Simulation summary

monoclinic lanthanum platinum silicide (La3Pt7Si4) [C2/m] was studied in r2SCAN, where its CIELAB lightness L* equals 75, its CIELAB a* (+ red, − green) equals -2, its b* equals -1 and its C* value in CIELAB color space equals 2. monoclinic lithium scandium osmium oxide (Li4ScOsO6) [C2] was studied in r2SCAN, where its energy above the convex hull equals 5 meV atom⁻¹, its cohesive energy (E_coh) equals 5.24 eV/atom, its volumetric mass density equals 5.29 g/cm3 and its formation energy per atom including spin-orbit coupling equals -2.283 eV/atom. Within r2SCAN shifted to the HSE06 gap, hexagonal Pb5(PO4)3F [P6_3/m] is found to have a refractive index n (λ → ∞) of 1.95, an ε_inf of 3.79, an index of refraction at 589 nm of 1.99, an optical anisotropy Δn in the long-wavelength limit of 0.006, a birefringence (λ = 589 nm) of 0.008 and an Abbe number V_d of 34. Within r2SCAN, tetragonal Hf-Ta-Mo compound HfTa4Mo5 [P4/mmm] (remark: metallic, and in good metals electrons carry most of the heat) is found to have a K/μ of 3.60, a longitudinal speed of sound of 4.71 km s⁻¹, a transverse acoustic velocity of 2.12 km s⁻¹, an average sound velocity of 2.39 km s⁻¹, a Debye temperature θ_D of 277 K and a minimum lattice thermal conductivity of 0.76 W/m·K. Within r2SCAN+U, monoclinic copper vanadium oxide (Cu2V2O7) [C2/m] is found to have an abs(C_Q) for V of 6.27 MHz and a maximum vanadium nuclear quadrupole resonance (NQR) frequency of 1.34 MHz. Within r2SCAN+rVV10, orthorhombic potassium beryllium telluride (K2BeTe2) [Ibam] is found to have a V/N of 32 A^3/atom. orthorhombic lutetium ruthenium germanide (Lu3Ru2Ge3) [Cmcm] was studied in r2SCAN, where its enthalpy of formation equals -0.8 eV/atom. Within r2SCAN+rVV10, monoclinic La6Ge2SiSe3 [C2/m] is found to have a plasma energy ħω_p of 1.18 eV, a square root of the mean-square Fermi velocity of 3.27 ×10⁵ m/s, a resistivity–mean free path product (ρλ) of 127 ×10⁻¹⁶ Ω m², a plasma frequency along the direction where it is lowest of 0.96 eV, a maximum plasma frequency of 1.30 eV and a figure of merit ρλ along the optimal transport axis of 107 ×10⁻¹⁶ Ω m². hexagonal Ca-La-In compound CaLaIn [P6_3/mmc] was studied in r2SCAN, where its enthalpy of formation equals -0.6 eV/atom. Within HSE06, monoclinic Sc3TeSe [P2_1/m] is found to have a maximum absolute local magnetic moment on Sc (atomic-sphere integration) of 0.36 μB. Within r2SCAN, tetragonal K-In compound KIn4 [I4/mmm] is found to have a bare conduction-electron plasma energy E_p of 4.67 eV, a minimum unscreened plasma energy over polarizations of 2.70 eV, a position of the lowest plasmon resonance of 10.50 eV, a plasmonic quality factor −ε_1/ε_2 at 633 nm of 0.01, a solar absorptance of an opaque sample of 38 % and a visible light transmittance of a 10 nm film of 20 %. Within r2SCAN, orthorhombic HfZr2RhAu2Al3 [Amm2] is found to have a real permittivity ε′ at 633 nm of 1.0 and an imaginary part of the dielectric constant at a wavelength of 633 nm of 20. CsCl-type CaTl [Pm-3m] was studied in r2SCAN, where its shear modulus G equals 20.0 GPa, its elastic modulus equals 50.9 GPa, its Poisson's coefficient ν equals 0.27, its volumetric mass density equals 7.08 g/cm3, its bulk modulus (K) equals 36.9 GPa and its universal anisotropy index (5G_V/G_R + K_V/K_R − 6) equals 1.8. tetragonal Ta-Nb-Ru compound Ta4Nb5Ru [P4/mmm] was studied in r2SCAN, where its enthalpy of formation equals -0.1 eV/atom. triclinic mercury tin fluoride (Hg2SnF6) [P-1] was studied in r2SCAN+rVV10 shifted to the HSE06 gap, where its refractive index n (λ → ∞) equals 1.81, its ε_inf equals 3.27, its index of refraction at 589 nm equals 1.87, its optical anisotropy Δn in the long-wavelength limit equals 0.282, its birefringence (λ = 589 nm) equals 0.361 and its Abbe number V_d equals 16. Within r2SCAN+rVV10 shifted to the HSE06 gap, BiInS3 [Pnma] is found to have a refractive index for 589 nm light polarised parallel to the a-axis of 3.18, a RI at 589 nm (along b) of 3.31 and an index of refraction along c at a wavelength of 589 nm of 3.43. Within r2SCAN, cubic lanthanum palladium arsenide (La4Pd12As) [Im-3m] is found to have a volume-specific absorption cross-section σ_abs/V of a small sphere in H₂O (400–700 nm) of 12 μm²/μm³ and a volume-specific absorption cross-section σ_abs/V of a small sphere in H₂O (700–1350 nm) of 5.6 μm²/μm³. Within r2SCAN, tetragonal barium praseodymium palladium oxide (BaPr2PdO5) [P4/mbm] is found to have a C11 of 200 GPa, a C12 of 102 GPa, a C13 of 82.1 GPa, a C33 of 246 GPa, a C44 of 47.6 GPa and a C66 of 74.5 GPa. monoclinic Ba5Co5O13F [Cc] was studied in r2SCAN+U, where its zz component of the F electric-field-gradient tensor in its principal axis system equals 0.68 ×10²¹ V/m² and its electric field gradient asymmetry η at the fluorine nucleus equals 0.28. tetragonal calcium cobalt germanide (CaCo4Ge6) [I-42m] was studied in r2SCAN, where its C11 equals 261 GPa, its C12 equals 54.0 GPa, its C13 equals 77.1 GPa, its C33 equals 282 GPa, its C44 equals 90.6 GPa and its C66 equals 21.7 GPa. Within r2SCAN, Mg3Ir4Sn [Pmmm] is found to have an enthalpy of formation of -0.4 eV/atom. Within r2SCAN+rVV10, triclinic K2ScP2S7 [P-1] is found to have a C44 of 4.7 GPa, a C55 of 13.4 GPa, a C66 of 11.1 GPa, a C14 of 1.7 GPa, a C15 of 4.9 GPa and a C16 of 3.6 GPa. Within r2SCAN, tetragonal Cu-Au-Zn compound CuAu6Zn [P4/mmm] is found to have a bare conduction-electron plasma energy E_p of 7.49 eV, a plasmonic quality factor −ε_1/ε_2 at 633 nm of 3.0, a solar absorptance of an opaque sample of 22 %, a visible light transmittance of a 10 nm film of 55 %, a hyperbolic window width of 0.00 eV and an average imaginary part of the interband relative permittivity (800–2500 nm) of 26. LaYSc2 [Cmmm] was studied in r2SCAN, where its mean La Bader volume equals 33.4 Å3, its mean Y Bader volume equals 25.4 Å3 and its mean Sc Bader volume equals 29.5 Å3. trigonal V4Ga2CN [P-3m1] was studied in r2SCAN, where its V 3d PDOS at E_F (states/eV/V atom) equals 1.01, its Ga 4s PDOS at E_F (states/eV/Ga atom) equals 0.009, its Ga 4p PDOS at E_F (states/eV/Ga atom) equals 0.098, its C 2p PDOS at E_F (states/eV/C atom) equals 0.037 and its N 2p PDOS at E_F (states/eV/N atom) equals 0.063. Ta2Ni9Ge [P4/mmm] was studied in r2SCAN, where its bare conduction-electron plasma energy E_p equals 2.13 eV, its minimum unscreened plasma energy over polarizations equals 1.22 eV, its position of the lowest plasmon resonance equals 17.67 eV, its solar absorptance of an opaque sample equals 39 %, its visible light transmittance of a 10 nm film equals 14 % and its hyperbolic window width equals 0.00 eV. Within r2SCAN, cubic Sc-Hf-Co-Ru compound ScHfCoRu [F-43m] is found to have an interband ε_2 at 0.5 eV of 26, an interband ε_2 at 0.75 eV of 34, an interband ε_2 at 1 eV of 26, an interband ε_2 at 1.25 eV of 21, an interband ε_2 at 1.5 eV of 21 and an interband ε_2 at 2 eV of 17. Dy3Ni6Si2 [Im-3m] was studied in r2SCAN, where its real permittivity ε′ at 633 nm equals -12 and its imaginary part of the dielectric constant at a wavelength of 633 nm equals 28. orthorhombic Sr-Rh-Al compound SrRhAl2 [Cmcm] was studied in r2SCAN, where its C44 equals 29.5 GPa, its C55 equals 60.0 GPa and its C66 equals 23.5 GPa. MgGa12 [Im-3] was studied in r2SCAN, where its Fermi-level density of states equals 0.30 per eV per atom. Within r2SCAN, monoclinic Ag-Ga-Sn compound Ag2Ga2Sn [C2/m] is found to have a bare conduction-electron plasma energy E_p of 7.36 eV, a minimum unscreened plasma energy over polarizations of 6.31 eV, a position of the lowest plasmon resonance of 11.41 eV, a plasmonic quality factor −ε_1/ε_2 at 633 nm of 0.58, a solar absorptance of an opaque sample of 25 % and a visible light transmittance of a 10 nm film of 13 %. Within r2SCAN, Y2InB2 [Cmmm] is found to have a spectral reflectance R(λ) at 450 nm of 49 %, a spectral reflectance R(λ) at 550 nm of 52 %, a spectral reflectance R(λ) at 633 nm of 56 % and a spectral reflectance R(λ) at 650 nm of 56 %.